Computed values

With DD-r2SCAN, we obtain for Ni_Al in rhombohedral perovskite LaAlO3 (in its lowest form at each charge) (remark: rough, as the host's stress is far from linear; not checked against measurements) a defect relaxation volume in charge state +1 at EF = E_VBM of -1.1 Å³, a relaxation volume for q = +1, EF at the CBM of -2.4 Å³, a ∂E^f/∂ε_biax, (001) plane, tensile ε > 0, q = +1, EF = VBM of 17 meV/% and a slope of defect formation energy vs. tensile strain, uniaxial stress along [100], charge +1, Fermi level at the valence band edge of 4 meV/%.
With r²SCAN, we obtain for a La_Hf-Li_i pair in baddeleyite-type HfO2 (in its lowest form at each charge) (remark: not checked against measurements) a V_rel (q = 0) of 18.7 Å³, a slope of the defect formation energy versus biaxial strain in the (001) plane (tensile positive) for charge state 0 of -288 meV/% and a formation energy change per unit tensile strain under [100] uniaxial stress, defect charge 0 of -124 meV/%.